CdSe, (10-10)-oriented slab, ≈15-Å-thick layer by PBEsol => lattice constant a 4.296 Å, lattice constant b 7.013 Å, mean distance to the nearest neighbour 2.600 Å, height between the outermost atoms 13.00 Å
In2NAs [P3m1, no. 156], (11-20) face, 7.7 Å thin film by PBEsol => mean distance to the nearest neighbour 2.234 Å, distance between the film's outermost nuclei 7.163 Å, shortest distance between two atoms 2.070 Å